Computed values

With HISS, we obtain for an O vacancy with Mg in place of Hf beside it near the interface of monoclinic HfO2(001) on amorphous SiO2 (0.7 Å from interface 1 in m-HfO2) (remark: one site in one model; a hybrid's energy for a metal is a doubtful reference; not checked against measurements) a passivation reaction energy (negative if exothermic) exchanging atoms with hcp Mg and hcp Hf (Fermi level at mid-gap of monoclinic HfO2) of 2.80 eV.